Task: estimate the r2SCAN+rVV10 result for rhombohedral MgAl2TeSe3 in R3m.
Answer: density ρ 4.08 g cm⁻³, E_compound − E_competing phases 18 meV per atom and E_coh 3.86 eV per atom

Task: estimate the r2SCAN+rVV10 result for monoclinic ordered Sn0.5Si0.5O2 in P21.
Answer: E_f -2.4 eV per atom

Q: What does HSE06 give for Ba3BiIr2O9 in C2/c?
A: The calculated energy band gap is 0.7 eV.

Q: What does r2SCAN+rVV10 give for monoclinic KrF2 in P21/c?
A: The E_f is -0.1 eV per atom.
As measured, KrF2 (solid) has a formation enthalpy of 20 kJ/mol (298 K).

Q: What does r2SCAN give for monoclinic K5Ag6TbCu2F32(110) in P2 (remark: may be polar)?
A: The specific surface energy is 0.3 J/m2.

Q: What does r2SCAN+U give for monoclinic Gd2VO5 in P21/m?
A: The maximum atomic magnetic moment μ_max is 6.86 μ_B, the saturation magnetization is 0.00 T and the energy of the lowest non-ferromagnetic order relative to the ferromagnetic state is -3 meV per magnetic atom.

Q: What does r2SCAN give for the (310) surface of SrO in Pm-3m (remark: perhaps lowered by a distortion)?
A: The specific surface energy is 0.7 J/m2.

Q: What does r2SCAN+rVV10 give for In5Se6 in C2/m?
A: The modulus of rigidity (G) is 26 GPa and the tensile modulus is 68 GPa.

Q: What does r2SCAN+rVV10 give for trigonal ScGa2CrSe6 in P3m1?
A: The calculated direct band gap is 1.11 eV.

Task: estimate the r2SCAN result for the (331) surface of RaGeF6 in F-43m.
Answer: specific surface energy 0.3 J/m2

Q: What does LDA against the same mixture relaxed again give for hexagonal LaYCo2Ni6B2 in P6/mmm (compare: mixture)?
A: The LDA energy relative to the mixture of competing phases is 25 meV per atom.

Q: What does r2SCAN give for monoclinic ScGaSiO5 in C2/m (spin-restricted)?
A: The calculated direct band gap is 4.52 eV.